Relaxed structures from a DFT study of As on In's site in InAlP2 (P-4m2)

They can include metastable forms and reference structures, such as a clean host or a free molecule. Learned potentials proposed many of the starting structures, and made any amorphous part.

A periodic cell (Al12AsIn11P24, charge +2), relaxed in r2SCAN:
48
Lattice="-4.0164 -8.0328 -5.6938 4.0164 -8.0328 5.6938 -8.0328 4.0164 5.6938" pbc="T T T"
Al -6.083 -6.076 -2.858
P -2.034 -11.997 -1.567
P -6.026 -8.044 -1.553
P -2.046 -4.072 -1.593
P -6.031 -4.049 -1.592
P -2.021 -8.04 -1.532
In -4.032 -12.02 0.005
In -4.034 -8.047 0.032
In -8.004 -4.039 0.027
In -4.037 -4.045 -0.008
P -0.022 -14.17 1.423
P -0.007 -1.899 1.414
P -8.008 -6.04 1.548
P -8.017 -2.013 1.527
P -4.033 -2.029 1.531
P -4.037 -10.057 1.6
P 0.01 -10.039 1.582
P -3.998 -6.029 1.554
P 0.031 -6.022 1.576
Al -9.999 -5.97 2.823
Al -5.998 -6.015 2.845
Al -1.991 -6.014 2.843
Al -10.01 -2.076 2.815
Al -6.026 -2.032 2.841
Al -2.05 -1.97 2.819
Al -6.062 -9.994 2.867
Al -2.009 -10.044 2.858
P -5.994 -8.011 4.149
P -1.962 -8.025 4.134
P -6.018 -4.02 4.137
P -1.976 -3.984 4.095
P -6.017 -0.024 4.13
P -6.143 -12.046 4.255
P 2.105 -8.028 4.258
In -8.019 -7.983 5.641
In -8.038 -0.05 5.628
In -3.978 -8.028 5.69
As 4.01 -8.034 5.683
In -8.012 -4.016 5.694
In -3.995 -3.995 5.657
In -4.019 -0.005 5.691
In -0.029 -8.017 5.769
P -4.019 -6.005 7.222
P -4.007 -2.009 7.241
P -0.058 -5.981 7.273
Al -5.988 -6.068 8.541
Al -5.974 -1.955 8.55
Al -2.078 -6.06 8.561

A periodic cell (Al12AsIn11P24), relaxed in r2SCAN:
48
Lattice="-4.0164 -8.0328 -5.6938 4.0164 -8.0328 5.6938 -8.0328 4.0164 5.6938" pbc="T T T"
Al -2.028 -10.038 -2.855
Al -2.03 -6.032 -2.857
Al -6.048 -6.029 -2.85
P -2.009 -12.051 -1.565
P -6.037 -8.035 -1.561
P -2.026 -8.035 -1.56
P -6.053 -4.017 -1.562
P -2.025 -4.017 -1.563
In -4.03 -8.032 -0.002
In -0.009 -8.032 -0.003
In -8.075 -4.013 -0.013
In -4.037 -4.016 -0.012
In -0.013 -4.015 -0.016
P -0.031 -14.053 1.545
P -4.02 -10.045 1.547
P -8.057 -6.023 1.536
P -4.027 -6.021 1.543
P -8.057 -2.004 1.537
P -4.035 -2.011 1.544
P -0.028 -2.015 1.542
P -0.002 -10.038 1.554
P 0.003 -6.024 1.552
Al -6.042 -10.034 2.823
Al -2.011 -10.043 2.84
Al -6.042 -6.022 2.828
Al -2.011 -6.026 2.834
Al -6.049 -2.011 2.83
Al -2.029 -2.007 2.84
P -6.063 -12.048 4.101
P -6.031 -8.031 4.121
P -1.994 -8.034 4.128
P 2.042 -8.036 4.127
P -6.042 -4.018 4.125
P -2.014 -4.019 4.123
P -6.043 0 4.12
In -8.032 -8.036 5.682
In -4.014 -8.035 5.67
In 0.023 -8.038 5.688
In -4.027 -4.017 5.67
In -0.005 -4.018 5.683
In -4.035 0.006 5.673
P -4.024 -6.026 7.218
P -0.015 -6.026 7.235
P -4.023 -2.003 7.216
Al -6.012 -6.031 8.53
Al -2.031 -6.03 8.516
Al -6.01 -2.006 8.529
As -4.011 -4.017 11.382

A periodic cell (Al12AsIn11P24, charge +1, atomic moments summing to 0.5 μB), relaxed in r2SCAN:
48
Lattice="-4.0164 -8.0328 -5.6938 4.0164 -8.0328 5.6938 -8.0328 4.0164 5.6938" pbc="T T T"
Al -6.058 -6.058 -2.851
P -2.016 -12.032 -1.564
P -6.023 -8.046 -1.556
P -2.03 -4.052 -1.575
P -6.036 -4.04 -1.573
P -2.018 -8.046 -1.544
In -4.018 -12.04 0.003
In -4.025 -8.046 0.018
In -8.031 -4.032 0.012
In -4.031 -4.037 -0.006
P -0.021 -14.108 1.488
P -8.022 -6.039 1.544
P -8.03 -2.014 1.535
P -4.027 -2.026 1.541
P -0.011 -1.976 1.487
P -4.025 -10.055 1.58
P 0.011 -10.044 1.575
P -4.004 -6.032 1.553
P 0.023 -6.033 1.568
Al -10.022 -6.005 2.831
Al -6.012 -6.023 2.841
Al -1.994 -6.027 2.844
Al -10.031 -2.053 2.827
Al -6.03 -2.027 2.839
Al -2.031 -1.997 2.832
Al -2.005 -10.05 2.854
Al -6.048 -10.02 2.854
P -6.007 -8.024 4.141
P -1.975 -8.036 4.136
P -6.023 -4.024 4.135
P -1.987 -4.008 4.116
P -6.025 -0.019 4.129
P -6.091 -12.051 4.183
P 2.072 -8.036 4.197
In -8.021 -8.013 5.666
In -3.991 -8.035 5.686
In 0 -8.033 5.733
In -8.021 -4.025 5.695
In -4.004 -4.011 5.669
In -8.037 -0.036 5.658
In -4.019 -0.005 5.684
As -8.029 4.007 5.692
P -4.016 -6.02 7.228
P -4.008 -2.011 7.233
P -0.03 -6.008 7.26
Al -5.994 -6.053 8.544
Al -2.048 -6.049 8.546
Al -5.986 -1.99 8.544

A periodic cell (Al12AsIn11P24, charge -2), relaxed in r2SCAN with forces of up to 0.18 eV/Å left:
48
Lattice="-4.0164 -8.0328 -5.6938 4.0164 -8.0328 5.6938 -8.0328 4.0164 5.6938" pbc="T T T"
Al -2.111 -10.045 -2.834
Al -2.041 -6.002 -2.752
Al -6.013 -5.987 -2.748
P -2.006 -12.054 -1.531
P -6.028 -8.029 -1.508
P -1.992 -8.04 -1.508
P -6.102 -3.975 -1.466
P -1.986 -3.993 -1.484
In 0 -12.173 0.032
In -3.998 -12.053 0.04
In -4.004 -8.025 0.027
In -8.161 -4.034 0.034
In -4.034 -4.001 0.019
In 0 -8.019 0.064
In 0 -3.864 0.107
P 0.002 -10.066 1.55
P 0.006 -1.793 1.489
P -4.013 -10.029 1.583
P -8.082 -6.047 1.581
P -4.024 -6.016 1.586
P 0.003 -5.973 1.559
P -8.081 -2.014 1.58
P -4.001 -2.011 1.602
P -0.02 -13.984 1.758
Al -1.91 -1.997 2.839
Al -6.086 -10.079 2.858
Al -1.992 -10.042 2.861
Al -6.054 -6.047 2.86
Al -1.984 -6.014 2.866
Al -6.048 -2.034 2.856
P -6.014 -12.13 3.984
P 2.062 -8.062 4.024
P -6.027 -8.063 4.145
P -6.05 -4.041 4.147
P -6.063 -0.034 4.146
P -1.938 -8.033 4.162
P -1.989 -4.008 4.161
As -7.984 -11.397 5.155
In -3.993 -8.071 5.665
In 0.138 -8.072 5.696
In -4.021 -4.032 5.678
In -4.04 -0.002 5.683
P -4.007 -6.064 7.209
P -4.033 -2.016 7.206
P 0.05 -6.062 7.253
Al -6.015 -6.079 8.517
Al -1.989 -6.117 8.487
Al -5.995 -2.008 8.553

A periodic cell (Al12AsIn11P24, charge -1, atomic moments summing to 0.4 μB), relaxed in r2SCAN with forces of up to 0.20 eV/Å left:
48
Lattice="-4.0164 -8.0328 -5.6938 4.0164 -8.0328 5.6938 -8.0328 4.0164 5.6938" pbc="T T T"
Al -2.045 -10.045 -2.852
Al -2.048 -6.008 -2.856
Al -6.098 -6.002 -2.846
P -2.012 -12.073 -1.574
P -6.074 -8.026 -1.567
P -2.028 -8.024 -1.574
P -6.076 -3.998 -1.556
P -2.032 -3.994 -1.556
In -8.153 -4.009 -0.065
In -0.012 -12.082 -0.013
In -4.041 -8.017 -0.039
In -0.026 -8.029 -0.001
In -4.054 -4.005 -0.021
In -0.029 -3.982 -0.008
As -11.681 -4.012 0.298
P -4.01 -10.027 1.5
P 0.004 -10.048 1.537
P -8.087 -6.014 1.513
P -4.042 -6.021 1.531
P 0 -6.014 1.544
P -8.095 -2.009 1.508
P -4.068 -1.995 1.53
P -0.066 -14.023 1.618
P -0.063 -2.024 1.608
Al -6.04 -10.057 2.757
Al -2.011 -10.043 2.816
Al -6.072 -6.029 2.807
Al -2.02 -6.031 2.821
Al -6.087 -2.005 2.804
Al -2.083 -2.015 2.846
Al 2.018 -6.086 2.864
P -6.03 -12.064 3.953
P -6.052 -8.055 4.084
P -1.986 -8.039 4.113
P -6.071 -4.018 4.1
P -2.041 -4.029 4.124
P -6.076 0.011 4.091
P 2.185 -8.048 4.194
In 0.101 -8.05 5.613
In -4.027 -8.046 5.629
In -4.058 -4.03 5.659
In -0.011 -4.025 5.668
In -4.077 0.006 5.659
P -0.019 -6.056 7.184
P -4.051 -6.05 7.183
P -4.049 -2.006 7.187
Al -2.034 -6.032 8.442
Al -6.013 -5.982 8.552

A periodic cell (Al12AsIn11P24, charge -1, atomic moments summing to 0.5 μB), relaxed in r2SCAN with forces of up to 0.16 eV/Å left:
48
Lattice="-4.0164 -8.0328 -5.6938 4.0164 -8.0328 5.6938 -8.0328 4.0164 5.6938" pbc="T T T"
Al -2.099 -10.05 -2.86
Al -6.028 -6.028 -2.788
Al -2.018 -6.039 -2.791
P -2.011 -12.052 -1.537
P -1.998 -8.052 -1.523
P -6.03 -8.046 -1.524
P -6.073 -4.012 -1.504
P -2.002 -4.031 -1.51
In -4.007 -12.054 0.024
In -0.003 -12.061 0.03
In -4.011 -8.03 0.015
In 0.002 -8.013 0.037
In -4.031 -4.015 0.02
In -8.098 -4.049 0.052
In -0.005 -3.894 0.093
P 0.004 -1.809 1.472
P -4.006 -10.037 1.573
P 0.009 -10.026 1.582
P -8.059 -6.06 1.587
P -4.019 -6.03 1.58
P 0.001 -5.989 1.558
P -8.052 -2.021 1.574
P -4.004 -2.022 1.596
P -0.013 -14.01 1.661
Al -6.042 -10.066 2.847
Al -1.918 -2.006 2.822
Al -2.001 -10.047 2.873
Al -6.037 -6.053 2.866
Al -1.99 -6.024 2.864
Al -6.033 -2.038 2.866
P -6.024 -12.101 4.079
P 2.026 -8.062 4.099
P -1.99 -4.015 4.149
P -6.019 -8.063 4.156
P -1.963 -8.036 4.166
P -6.032 -4.045 4.155
P -6.054 -0.04 4.16
As -8.022 -11.235 5.103
In -3.997 -8.061 5.69
In 0.064 -8.061 5.735
In -4.006 -4.029 5.685
In -4.029 -0.012 5.694
P -4.008 -6.052 7.234
P -4.021 -2.025 7.23
P 0.011 -6.037 7.269
Al -6.005 -6.081 8.544
Al -2.014 -6.1 8.536
Al -6.013 -2.011 8.552

A periodic cell (Al24AsIn23P48, charge +2), relaxed in r2SCAN:
96
Lattice="0 8.0328 11.3876 8.0328 -12.0491 0 8.0328 12.0491 0" pbc="T T T"
In 8.031 0.012 0.018
In 4.03 4.034 0.003
In 8.031 4.041 0.006
In 12.036 4.036 0.003
In 4.048 0.004 0.061
In 12.013 0.003 0.059
P 8.027 -10.16 1.437
P 8.028 10.152 1.432
P 8.031 -6.06 1.539
P 4.035 -2.023 1.549
P 8.03 -2.02 1.538
P 12.023 -2.023 1.548
P 8.029 6.074 1.549
P 4.032 2.026 1.553
P 8.03 2.034 1.562
P 12.025 2.026 1.552
P 4.013 6.029 1.556
P 12.046 6.029 1.558
Al 6.024 -6.038 2.835
Al 10.034 -6.04 2.836
Al 2.048 1.956 2.839
Al 14.004 1.954 2.844
Al 6.019 6.048 2.844
Al 10.037 6.049 2.845
Al 5.974 10.091 2.831
Al 10.081 10.092 2.831
Al 6.041 -2.012 2.853
Al 10.016 -2.013 2.854
Al 6.031 2.023 2.871
Al 10.026 2.022 2.873
P 6.024 -4.029 4.132
P 10.039 -4.03 4.133
P 6.023 -0.003 4.142
P 10.039 -0.005 4.144
P 1.981 3.982 4.103
P 6.018 4.047 4.148
P 10.042 4.047 4.149
P 14.078 3.985 4.101
P 6.05 8.077 4.11
P 10.014 8.077 4.11
P 2.017 -0.006 4.168
P 14.048 -0.011 4.17
In 8.03 -4.015 5.676
In 4.048 -0.007 5.725
In 8.03 0.015 5.69
In 12.015 -0.008 5.726
In 3.993 4.019 5.688
In 8.03 4.029 5.698
In 12.066 4.019 5.688
In 8.032 8.044 5.698
In 4.019 8.05 5.67
In 12.044 8.051 5.67
In 8.033 12.046 5.714
In 8.028 16.047 5.682
P 8.029 -6.022 7.227
P 8.03 -2.014 7.236
P 4.008 2.018 7.244
P 8.029 2.013 7.239
P 12.05 2.017 7.245
P 8.028 6.038 7.243
P 8.032 14.063 7.244
P 3.984 6.055 7.253
P 12.076 6.055 7.255
P 3.992 10.011 7.283
P 8.032 10.038 7.254
P 12.07 10.013 7.283
Al 6.021 2.025 8.527
Al 10.035 2.027 8.527
Al 1.963 5.993 8.546
Al 6.014 6.025 8.536
Al 10.042 6.024 8.534
Al 14.093 5.993 8.546
Al 6.021 14.046 8.533
Al 10.037 14.045 8.536
Al 6.064 -1.968 8.554
Al 9.996 -1.968 8.553
Al 6.021 10.047 8.553
Al 10.041 10.048 8.553
P 6.008 0.018 9.835
P 10.057 0.019 9.835
P 2.026 4.007 9.832
P 6.022 4.021 9.827
P 10.04 4.022 9.828
P 14.036 4.007 9.83
P 6.003 8.033 9.837
P 10.057 8.032 9.835
P 6.025 12.053 9.839
P 10.039 12.052 9.843
P 1.91 8.036 9.956
P 14.156 8.036 9.963
In 8.032 0.012 11.33
In 8.03 16.055 11.321
In 4.033 4.003 11.385
In 8.03 4.003 11.377
In 12.029 4.003 11.384
As 8.032 20.078 11.386

A periodic cell (Al24AsIn23P48), relaxed in r2SCAN:
96
Lattice="0 8.0328 11.3876 8.0328 -12.0491 0 8.0328 12.0491 0" pbc="T T T"
In 8.03 -8.057 0.004
In 8.035 -4.019 0.004
In 12.052 -4.017 0
In 8.038 0.004 0.002
In 12.083 0.002 0.006
In 8.039 4.022 0.002
In 12.055 4.016 0
In 8.034 8.054 0.002
P 8.037 -6.04 1.543
P 4.008 -2.005 1.545
P 8.03 -2.007 1.55
P 4.011 2.005 1.544
P 4.02 6.023 1.547
P 8.037 6.037 1.546
P 12.051 6.024 1.547
P 8.036 -10.05 1.584
P 12.049 -2.008 1.551
P 8.028 2.012 1.553
P 12.048 2.01 1.553
P 8.028 10.056 1.568
Al 6.027 -6.027 2.841
Al 10.043 -6.022 2.844
Al 6.018 -2.005 2.842
Al 10.038 -2.006 2.845
Al 6.017 2.009 2.846
Al 10.037 2.011 2.848
Al 6.027 6.029 2.845
Al 10.043 6.024 2.846
Al 2.018 2.003 2.864
Al 14.05 2.007 2.852
Al 6.018 10.04 2.851
Al 10.042 10.043 2.856
P 6.029 -4.016 4.133
P 10.045 -4.014 4.14
P 6.022 0 4.14
P 10.049 0.002 4.14
P 14.061 -0.003 4.138
P 2.015 4.02 4.139
P 6.031 4.019 4.138
P 10.043 4.018 4.146
P 14.051 4.016 4.139
P 6.02 8.033 4.148
P 10.043 8.03 4.143
P 2.008 -0.005 4.155
In 8.032 -8.038 5.681
In 8.035 -4.016 5.687
In 4.021 -0.002 5.7
In 8.034 0.007 5.684
In 12.056 0.001 5.695
In 4.021 4.016 5.689
In 8.034 4.022 5.697
In 12.052 4.029 5.701
In 4.013 8.028 5.705
In 8.033 8.033 5.694
In 12.056 8.034 5.69
In 8.028 12.045 5.701
P 8.035 -6.032 7.229
P 8.033 -2.003 7.23
P 4.016 2.009 7.244
P 8.035 2.009 7.242
P 12.047 2.012 7.242
P 4.017 10.043 7.248
P 12.06 10.033 7.249
P 8.032 14.059 7.242
P 4.014 6.014 7.252
P 8.036 6.029 7.25
P 12.059 6.041 7.256
P 8.04 10.035 7.25
Al 6.041 -2.004 8.54
Al 10.034 -1.996 8.526
Al 6.025 2.01 8.537
Al 10.041 2.009 8.541
Al 2 6.015 8.529
Al 6.024 6.026 8.546
Al 10.046 6.028 8.548
Al 14.076 6.013 8.538
Al 6.027 10.041 8.543
Al 10.05 10.041 8.546
Al 6.022 14.055 8.538
Al 10.04 14.058 8.54
P 6.028 0.002 9.834
P 10.037 0 9.838
P 2.007 4.016 9.836
P 6.028 4.015 9.837
P 10.043 4.014 9.838
P 14.062 4.011 9.837
P 1.984 8.036 9.794
P 6.021 8.036 9.844
P 10.061 8.035 9.846
P 14.101 8.024 9.825
P 6.03 12.049 9.837
P 10.047 12.052 9.837
In 4.017 4.018 11.385
As 0.012 8.041 11.386
In 3.988 8.033 11.376
In 4.019 12.049 11.384

A periodic cell (Al24AsIn23P48, charge +1, atomic moments summing to 0.5 μB), relaxed in r2SCAN:
96
Lattice="0 8.0328 11.3876 8.0328 -12.0491 0 8.0328 12.0491 0" pbc="T T T"
In 4.022 -4.024 0
In 12.038 -4.025 0
As 0.001 0.002 0.002
In 4.017 0.001 0.03
In 8.031 0.006 0.011
In 12.044 0 0.035
In 4.021 4.024 0.003
In 8.031 4.03 0.006
In 12.042 4.026 0.003
P 8.027 -10.095 1.518
P 8.031 -6.049 1.544
P 8.029 -2.016 1.545
P 8.026 10.093 1.505
P 4.02 -2.016 1.55
P 12.035 -2.018 1.552
P 4.019 2.015 1.553
P 8.03 2.021 1.558
P 12.037 2.017 1.554
P 4.014 6.025 1.555
P 12.046 6.026 1.555
P 8.03 6.053 1.551
Al 6.022 -6.034 2.841
Al 10.036 -6.034 2.842
Al 6.029 -2.01 2.85
Al 6.02 6.036 2.848
Al 10.037 6.036 2.848
Al 5.996 10.066 2.843
Al 10.058 10.068 2.843
Al 10.026 -2.012 2.852
Al 2.028 1.979 2.851
Al 6.024 2.015 2.859
Al 10.032 2.015 2.862
Al 14.027 1.979 2.852
P 6.023 -4.024 4.136
P 10.04 -4.026 4.139
P 6.02 -0.002 4.142
P 10.04 -0.004 4.144
P 1.997 3.998 4.124
P 6.021 4.031 4.146
P 10.04 4.032 4.147
P 14.063 3.999 4.124
P 6.036 8.055 4.13
P 10.027 8.055 4.127
P 2.014 -0.005 4.163
P 14.051 -0.008 4.16
In 8.03 -4.017 5.684
In 4.033 -0.005 5.716
In 8.029 0.01 5.69
In 12.031 -0.004 5.714
In 4.005 4.017 5.692
In 8.03 4.025 5.698
In 12.056 4.019 5.696
In 4.015 8.039 5.687
In 8.032 8.037 5.698
In 12.046 8.04 5.682
In 8.031 12.045 5.708
In 8.029 16.052 5.684
P 8.029 -6.028 7.23
P 8.03 -2.01 7.235
P 4.011 2.013 7.248
P 8.028 2.011 7.243
P 12.047 2.013 7.248
P 8.03 6.032 7.248
P 8.03 14.059 7.245
P 3.998 6.036 7.254
P 12.065 6.043 7.255
P 4.003 10.026 7.267
P 8.031 10.036 7.253
P 12.062 10.022 7.268
Al 6.049 -1.99 8.549
Al 10.013 -1.987 8.543
Al 6.021 2.014 8.537
Al 10.035 2.017 8.536
Al 1.98 6.004 8.538
Al 6.017 6.024 8.543
Al 10.042 6.027 8.542
Al 14.079 6.004 8.543
Al 6.021 14.05 8.539
Al 10.036 14.051 8.54
Al 6.021 10.042 8.55
Al 10.041 10.043 8.55
P 6.017 0.005 9.838
P 10.048 0.006 9.836
P 2.015 4.012 9.835
P 6.022 4.016 9.834
P 10.04 4.019 9.833
P 14.046 4.01 9.835
P 6.009 8.032 9.843
P 10.055 8.033 9.843
P 6.024 12.05 9.84
P 10.038 12.05 9.841
P 1.954 8.032 9.874
P 14.116 8.027 9.891
In 8.033 -0.004 11.362
In 8.031 4.007 11.384
In 8.03 16.066 11.356

A periodic cell (Al24AsIn23P48, charge -2), relaxed in r2SCAN:
96
Lattice="0 8.0328 11.3876 8.0328 -12.0491 0 8.0328 12.0491 0" pbc="T T T"
In 8.032 -8.175 0.028
In 4 -4.01 0.005
In 8.035 -4.034 0.039
In 12.06 -4.006 0.007
In 3.914 -0.028 0.003
In 8.036 0.007 0.002
In 12.163 -0.022 0.017
In 3.998 4.007 0.002
In 8.03 4.041 0.009
In 12.058 4.005 0.004
In 8.029 8.175 0.105
P 8.032 -6.06 1.544
P 8.03 6.051 1.548
P 8.019 10.243 1.5
P 3.969 -2.018 1.577
P 8.028 -1.997 1.563
P 12.083 -2.018 1.582
P 3.977 1.994 1.556
P 8.027 2.016 1.552
P 12.07 2.002 1.564
P 4.016 6.02 1.553
P 12.045 6.018 1.552
P 8.017 -10.006 1.738
Al 6.028 -6.026 2.847
Al 10.031 -6.023 2.848
Al 5.998 -2.01 2.845
Al 10.055 -2.007 2.85
Al 6.002 2.002 2.831
Al 10.047 2.008 2.837
Al 6.12 10.024 2.836
Al 9.927 10.031 2.831
Al 1.977 2.019 2.905
Al 14.067 2.02 2.908
Al 6.028 6.027 2.856
Al 10.03 6.025 2.854
P 6.018 -4.018 4.147
P 6.008 0.005 4.134
P 10.057 0.01 4.134
P 6.029 4.003 4.138
P 10.034 4.01 4.146
P 10.047 -4.016 4.15
P 2.013 -0.013 4.161
P 14.05 -0.017 4.155
P 2.042 4.036 4.168
P 14.02 4.036 4.172
P 6.007 8.022 4.165
P 10.043 8.025 4.156
In 8.034 -4.019 5.695
In 4 -0.002 5.702
In 8.034 0.007 5.662
In 12.07 -0.005 5.701
In 4.034 4.027 5.707
In 8.03 4.011 5.705
In 12.031 4.031 5.715
In 4.012 8.041 5.728
In 8.027 8.025 5.695
In 12.043 8.041 5.711
In 8.027 12.032 5.695
In 8.03 16.042 5.668
P 8.03 -6.058 7.224
P 8.022 -1.989 7.203
P 12.057 10.055 7.25
P 8.027 14.04 7.249
P 4.017 2.01 7.257
P 8.028 2.003 7.254
P 12.041 2.012 7.254
P 4.027 6.014 7.263
P 8.033 6.022 7.266
P 12.042 6.028 7.263
P 8.026 10.024 7.269
P 3.988 10.065 7.261
Al 6.056 -2.017 8.548
Al 2.007 5.946 8.517
Al 14.061 5.964 8.529
Al 5.999 10.029 8.548
Al 10.051 10.024 8.549
Al 9.979 -2.018 8.559
Al 6.017 2.001 8.566
Al 10.042 2.006 8.561
Al 6.021 6.029 8.569
Al 10.044 6.033 8.568
Al 10.031 14.049 8.556
Al 6.021 14.053 8.556
P 2.027 7.977 9.679
P 14.075 7.994 9.714
P 6.029 -0.002 9.845
P 10.031 0.005 9.843
P 6.021 12.039 9.843
P 10.039 12.035 9.839
P 6.032 4.017 9.857
P 10.034 4.02 9.853
P 14.082 3.994 9.864
P 5.993 8.034 9.87
P 10.085 8.033 9.876
P 10.009 16.034 9.864
As 8.069 -3.38 10.82

A periodic cell (Al24AsIn23P48, charge -1, atomic moments summing to 0.4 μB), relaxed in r2SCAN with forces of up to 0.11 eV/Å left:
96
Lattice="0 8.0328 11.3876 8.0328 -12.0491 0 8.0328 12.0491 0" pbc="T T T"
In 8.036 -4.027 0.009
In 12.055 -4.007 -0.001
As 0.348 0.006 0.345
P 8.036 -6.058 1.541
P 3.995 -1.996 1.53
P 8.023 -2.004 1.547
P 12.036 -1.994 1.54
P 3.997 1.991 1.526
P 8.028 2.011 1.537
P 12.038 1.996 1.535
P 4.02 6.022 1.538
P 12.049 6.022 1.538
P 8.037 6.059 1.536
P 8.002 -10.014 1.659
P 7.997 10.027 1.653
Al 6.02 -6.028 2.841
Al 10.045 -6.029 2.842
Al 6.002 -2.004 2.829
Al 10.034 -2.005 2.839
Al 6.008 2.001 2.816
Al 10.035 2.008 2.832
Al 6.026 6.03 2.84
Al 10.042 6.027 2.842
Al 2.008 2.01 2.861
Al 14.012 2.022 2.864
Al 5.976 10.029 2.873
Al 10.036 10.039 2.862
P 6.022 -4.013 4.128
P 10.046 -4.017 4.134
P 6.012 0.005 4.127
P 10.039 0.007 4.131
P 14.054 0.005 4.137
P 2.029 4.02 4.148
P 6.038 4.005 4.115
P 10.043 4.016 4.135
P 2.015 -0.001 4.153
P 14.032 4.024 4.153
P 6.004 8.021 4.163
P 10.055 8.022 4.152
In 8.029 -8.035 5.674
In 8.034 -4.016 5.688
In 4.018 -0.013 5.707
In 8.022 0.004 5.675
In 12.057 0.013 5.682
In 4.042 4.01 5.681
In 8.034 4.017 5.687
In 12.037 4.041 5.715
In 4.003 8.019 5.726
In 8.034 8.029 5.688
In 12.058 8.024 5.707
In 8.031 12.045 5.691
P 8.027 -6.038 7.216
P 8.029 -1.995 7.215
P 4.019 2.004 7.244
P 8.024 2.008 7.238
P 12.04 2.014 7.245
P 4.037 5.989 7.241
P 8.04 6.022 7.244
P 8.042 10.036 7.242
P 4.037 10.065 7.224
P 8.025 14.056 7.236
P 12.064 6.034 7.267
P 12.07 10.03 7.252
Al 10.05 -2.017 8.484
Al 6.021 1.996 8.549
Al 10.031 2.003 8.542
Al 2.014 6.03 8.488
Al 6.032 6.025 8.546
Al 10.05 6.035 8.546
Al 6.031 10.038 8.538
Al 10.055 10.029 8.538
Al 6.019 14.069 8.541
Al 10.034 14.064 8.536
Al 6.05 -2.071 8.564
Al 14.082 6.078 8.568
P 2.021 8.033 9.682
P 6.027 -0.024 9.828
P 10.033 -0.017 9.819
P 1.999 4.031 9.821
P 6.029 4.01 9.842
P 10.039 4.015 9.834
P 14.058 4.032 9.829
P 6.033 8.034 9.838
P 10.041 12.049 9.824
P 6.026 12.054 9.832
P 10.083 8.034 9.851
P 14.237 8.027 9.886
In 3.94 8.029 11.323
In 12.173 8.033 11.337
In 8.027 -0.059 11.384
In 4.004 4.022 11.379
In 8.052 8.035 11.371
In 4.007 12.041 11.377
In 12.053 12.041 11.382
In 8.037 12.066 11.385
In 8.026 16.129 11.385

A periodic cell (Al12AsIn11P24, charge +2), relaxed in HSE06:
48
Lattice="-4.0164 -8.0328 -5.6938 4.0164 -8.0328 5.6938 -8.0328 4.0164 5.6938" pbc="T T T"
Al -6.081 -6.082 -2.867
P -2.041 -11.986 -1.57
P -6.035 -4.055 -1.596
P -2.053 -4.079 -1.592
P -6.019 -8.042 -1.543
P -2.017 -8.04 -1.521
In -4.034 -12.016 0.003
In -4.029 -8.051 0.037
In -8.003 -4.036 0.029
In -4.043 -4.048 -0.011
P -0.016 -14.16 1.409
P -0.007 -1.904 1.396
P -8.006 -6.04 1.541
P -8.014 -2.009 1.522
P -4.033 -2.033 1.524
P -4.046 -10.06 1.603
P 0.02 -10.046 1.581
P -3.999 -6.03 1.551
P 0.041 -6.021 1.578
Al -10.001 -5.96 2.816
Al -5.999 -6.014 2.849
Al -1.989 -6.013 2.842
Al -10.007 -2.083 2.812
Al -6.024 -2.029 2.845
Al -2.047 -1.961 2.813
Al -6.072 -10 2.874
Al -2.008 -10.046 2.854
P -1.954 -8.027 4.136
P -6.023 -4.018 4.146
P -1.972 -3.977 4.091
P -6.02 -0.021 4.141
P -5.993 -8.013 4.155
P -6.144 -12.049 4.274
P 2.102 -8.033 4.271
In -8.026 -7.982 5.633
In -3.991 -3.996 5.65
In -8.046 -0.054 5.626
In -3.973 -8.029 5.684
As 4.005 -8.03 5.688
In -8.013 -4.017 5.704
In -4.017 -0.006 5.691
In -0.028 -8.014 5.774
P -4.019 -6.005 7.21
P -4.01 -2.015 7.232
P -0.063 -5.971 7.272
Al -5.98 -6.072 8.546
Al -2.083 -6.058 8.564
Al -5.968 -1.956 8.561

A periodic cell (Al12AsIn11P24, charge +1, net moment 1 μB), relaxed in HSE06:
48
Lattice="-4.0164 -8.0328 -5.6938 4.0164 -8.0328 5.6938 -8.0328 4.0164 5.6938" pbc="T T T"
Al -6.054 -6.061 -2.856
P -2.019 -12.026 -1.559
P -2.03 -4.054 -1.57
P -6.038 -4.042 -1.573
P -6.02 -8.045 -1.547
P -2.013 -8.046 -1.539
In -4.022 -12.041 0.001
In -4.02 -8.048 0.019
In -8.033 -4.029 0.011
In -4.032 -4.038 -0.008
P -0.017 -14.109 1.479
P -8.025 -6.035 1.541
P -4.007 -6.033 1.548
P -8.03 -2.014 1.534
P -4.026 -2.028 1.535
P -0.011 -1.972 1.472
P -4.027 -10.059 1.574
P 0.015 -10.047 1.57
P 0.028 -6.032 1.567
Al -10.027 -6.001 2.829
Al -6.013 -6.026 2.844
Al -1.995 -6.027 2.843
Al -10.032 -2.054 2.828
Al -6.028 -2.023 2.843
Al -2.027 -1.992 2.829
Al -6.05 -10.024 2.854
Al -2.005 -10.049 2.851
P -6.009 -8.029 4.148
P -1.97 -8.036 4.142
P -6.029 -4.023 4.141
P -1.987 -4.005 4.115
P -6.025 -0.015 4.14
P -6.095 -12.053 4.192
P 2.075 -8.039 4.201
In -8.025 -8.015 5.665
In -3.989 -8.037 5.685
In 0.006 -8.031 5.734
In -8.023 -4.024 5.701
In -4.005 -4.014 5.663
In -8.04 -0.034 5.66
In -4.017 -0.007 5.688
As -8.032 4.011 5.691
P -4.017 -6.019 7.219
P -4.011 -2.019 7.228
P -0.031 -6.006 7.257
Al -5.992 -6.054 8.546
Al -2.05 -6.048 8.547
Al -5.984 -1.988 8.551
